First-principles data

Calculations on a substitutional antimony impurity at the tellurium site (Sb(Te)) in cubic ordered Mg0.75Cd0.25Te (P-43m, no. 215) (an ordered alloy) with r2SCAN+rVV10 yield a r_min(Sb–Te), charge state q = +3 of 2.90 Å, a distance of the Sb atom from the lattice site, charge +3 of 1.57 Å, a r_min(Sb–Mg), charge state q = +2 of 2.87 Å and a distance of the Sb atom from the lattice site, charge +2 of 1.08 Å.